First-principles data

[r2SCAN+rVV10] initially adsorbate-free monoclinic WO3(001) after uptake of 3.7 HBr per nm², surface unit cell of 1.08 nm² (remark: from a provisional projection): mean H-O ICOHP for added H bonded to 1 O = -8.49 eV, avg. H-O bond order from ICOBI, added H on 1 O = 0.66
[r2SCAN+rVV10] fluorinated MgO(111) (13.1 bridging F nm⁻²) with 8.7 HF nm⁻² adsorbed, surface unit cell of 0.92 nm² (remark: a rebuilt layer, which a real surface needn't reach; from a provisional projection): mean H-O ICOHP for added H bonded to 1 O = -9.26 eV, avg. H-O bond order from ICOBI, added H on 1 O = 0.78
[r2SCAN+rVV10] hexagonal La2O3(0001) + 7.5 HF/nm² (adsorbed on the bare surface), surface unit cell of 1.20 nm² (remark: a rebuilt layer, which a real surface needn't reach; from a provisional projection): mean H-O ICOHP for added H bonded to 1 O = -9.38 eV, avg. H-O bond order from ICOBI, added H on 1 O = 0.85
[r2SCAN+rVV10] HCl-covered Cu2O(111) (14.5 HCl/nm², initially bare), surface unit cell of 1.24 nm² (remark: a rebuilt layer, which a real surface needn't reach; from a provisional projection): mean H-O ICOHP for added H bonded to 1 O = -8.69 eV, avg. H-O bond order from ICOBI, added H on 1 O = 0.71